According to ωB97X-D3(BJ), the insertion channel of the gas-phase SiF2 + B(CH3)3 reaction leading to CH3B(CH3)SiF2CH3 has a Hirshfeld charge on the B in the product of 0.11 e and a Hirshfeld charge on the Si in the product of 0.43 e.